compound & symmetry & system & functional & remark & result & measured \\
\hline
La$_4$Co$_2$ZnCd$_2$ & #6 & +3% biaxial strain in the (001) plane & DFT-r2SCAN & - & cell parameter a 7.774 angstrom; lattice parameter b 3.972 angstrom; c 7.948 angstrom; ρ 6.965 g/cm³; ⟨d$_{NN}$⟩ 2.790 angstrom; d$_{min}$(Cd–first shell) 3.000 angstrom & - \\
Hf$_2$Ge & #140 & - & r2SCAN+D3(BJ)+SOC & - & average volume per atom 18.9 Å3/atom & - \\
Mn7Pd9 & I4/mmm & at 9 GPa & DFT-PBEsol & not the ground state & electronic DOS in a window of about ±0.4 eV centered on the Fermi energy 0.535 states/eV per atom; spin polarization P close to the Fermi level -15.14 %; largest single-site spin moment (m$_{max}$) 3.819 μ_B & - \\
ordered GeS$_{0.5}$Se$_{0.5}$ & #160 & - & rVV10 & - & average volume per atom 24.6 Å3/atom & - \\
bismuth indate & #62 & - & mBJ & - & theoretical band-gap energy 3.72 eV & - \\
ordered CdSe$_{0.5}$Te$_{0.5}$ & #115 & - & DFT (LDA) & - & bulk elastic modulus 50 GPa & - \\
Mg$_6$Pd$_2$AlGa & #25 & -1% uniaxial strain along [010] & DFT-HSE06 & - & electronic DOS in a window of about ±0.2 eV centered on the Fermi energy 0.307 states/eV per atom; uniaxial normal stress (compression negative) -0.798 GPa & - \\
Rb$_3$OsO$_4$ & #139 & - & DFT-PBEsol & - & theoretical band-gap energy 0.00 eV & - \\
FePt4Zn & P4/mmm & -4.5% biaxial strain in the (001) plane & DFT-r2SCAN & - & net spin moment 0.62 Bohr magnetons per atom & - \\
LaHfBiO$_6$ & #149 & - & DFT-HSE06 & doubtful & harmonic average of the effective mass of holes over crystal directions 3.159 mₑ & - \\
Sr$_2$CoO$_3$H & #71 & - & DFT-HSE06 & - & theoretical band-gap energy 0.00 eV & - \\
SnSb$_4$Se$_7$ & #164 & - & rev-vdW-DF2 & - & ΔH$_f$ -0.31 eV per atom & - \\
Mo$_7$Ru & #229 & - & DFT-HSE06 & - & bulk elastic modulus 294 GPa & - \\
NbRu$_3$ & #194 & - & PET-OMAD-S (machine-learned potential) & - & ΔH$_f$ -0.13 eV per atom & - \\
TaWCo$_3$Al$_3$ & #25 & - & DFT-HSE06 & - & theoretical band-gap energy 0.00 eV & - \\
VCr$_2$CoRh$_4$ & #139 & at 3 GPa & PBEsol+DMFT & - & theoretical band-gap energy 0.00 eV & - \\
Ba2Mn2Rh2As3P & C2 & at 3 GPa & DFT-r2SCAN & - & cell parameter a 5.666 angstrom; lattice parameter b 12.29 angstrom; c 5.670 angstrom; ρ 7.119 g/cm³; ⟨d$_{NN}$⟩ 2.509 angstrom; d$_{min}$(Rh–first shell) 2.254 angstrom & - \\
lanthanum scandium oxide & #156 & - & SevenNet-0 (machine-learned potential) & without LO-TO splitting & highest phonon wavenumber at q = 0 (without LO–TO splitting) 589 cm⁻¹ & - \\
wurtzite-derived Zn$_2$PN$_3$ & - & -1.2% uniaxial strain along [100] & GLLB-SC & - & theoretical lowest direct bandgap 4.870 eV & - \\
NaBaZrNbO$_6$ & #216 & - & HSE06@PBE & - & theoretical lowest direct bandgap 4.257 eV & - \\
K2NiF4-type distrontium stannate & #139 & - & vdW-DF-C09 & - & ΔH$_f$ -2.65 eV per atom & - \\
AsSe$_2$ & #5 & - & rMS-RPBEl & - & harmonic average of the effective mass of holes over crystal directions 0.558 mₑ & - \\
Hg$_2$MgZnSe$_4$ & #40 & - & PET-MAD-S 1.6 (machine-learned potential) & - & bulk elastic modulus 50 GPa & - \\
V$_2$Al & #139 & on the lattice of Nb2Al & PET-OMat-S (machine-learned potential) & - & VRH shear modulus G 37.68 GPa; aggregate Young's modulus Y (VRH) 87.29 GPa; c$_{11}$ 72.12 GPa; c$_{12}$ 35.93 GPa; c$_{13}$ 18.77 GPa; c$_{33}$ 91.82 GPa & - \\
HfTaNbWC$_4$ & #8 & -1.5% uniaxial strain along [001] & DFT-r2SCAN & - & electronic DOS in a window of about ±0.2 eV centered on the Fermi energy 0.295 states/eV per atom; E$_{strain}$ 4.095 meV/atom; uniaxial normal stress (compression negative) -7.805 GPa & - \\
carbon dioxide phase I & - & - & HSE06+D3 & - & theoretical band-gap energy 8.56 eV & - \\
GaBiS$_4$ & #65 & - & DFT-HSE06 & - & electronic DOS in a window of about ±0.2 eV centered on the Fermi energy 0.271 states/eV per atom & - \\
Si & C2/m & - & DFT-PBEsol & without LO-TO splitting & highest phonon wavenumber at q = 0 (without LO–TO splitting) 533 cm⁻¹ & Si (diamond, Fd-3m): highest zone-centre phonon = 521 cm⁻¹ (Raman scattering) \\
CmPt2 & Fd-3m & at 12 GPa & DFT-PBEsol & - & lowest zone-center optical phonon frequency (negative if imaginary) 48.66 cm⁻¹ & - \\
Lu$_4$AsTe$_3$ & #65 & at 1 GPa & DFT-PBEsol & - & electronic DOS in a window of about ±0.2 eV centered on the Fermi energy 0.385 states/eV per atom & - \\
Ti3Cr2C2N3 & I4mm & at 8 GPa & DFT-PBEsol & - & electronic DOS in a window of about ±0.2 eV centered on the Fermi energy 0.469 states/eV per atom; spin polarization P close to the Fermi level 1.32 %; largest single-site spin moment (m$_{max}$) 2.224 μ_B & - \\
Ni$_3$Sb & #194 & - & DFT-r2SCAN & - & electronic DOS in a window of about ±0.2 eV centered on the Fermi energy 0.745 states/eV per atom & - \\